Simulation summary

compound; space group; theory; interband ε2 at 3 eV; interband ε2 at 5 eV
Ge2Si2Sr3; C2/m, #12; DFT (r2SCAN); 14; 6.6